Computed values

compound & space group & functional & mean electron mass [electron masses] \\
\hline
orthorhombic BaSrSc$_{4}$S$_{4}$Se$_{4}$ & C222 & vdW-DF3-opt1 & 0.80 \\